Ca(NH3)(H5BN)2 (P21/c) was studied in r2SCAN+rVV10, where its elastic shear modulus equals 7.4 GPa, its elastic modulus equals 19.3 GPa, its Poisson ratio equals 0.31, its density ρ equals 1.25 g/cc, its bulk modulus −V(∂P/∂V) equals 16.1 GPa and its universal anisotropy index A^U equals 0.24.
Ta2O3(SeO3)2 (P21/c) was studied in r2SCAN shifted to the HSE06 gap, where its static index of refraction (electronic only) equals 1.99, its electronic contribution to the dielectric constant equals 3.96, its refractive index at 589 nm equals 2.04, its double refraction at long wavelengths equals 0.036, its birefringence at 589 nm equals 0.038 and its νd equals 27.